Simulation summary

1. wurtzite magnesium telluride, substitutional Hg impurity at the Mg site, 1 in 18: DFT-r2SCAN lattice constant a 4.576 Å, lattice parameter c 7.463 Å, ⟨d⟩ from the doped site to its 4 NNs 2.854 Å, atomic volume change ΔΩ/Ω0 0.299 %
2. Bi2Te3, sheet: DFT-HSE06 E_vac − E_CBM 4.10 eV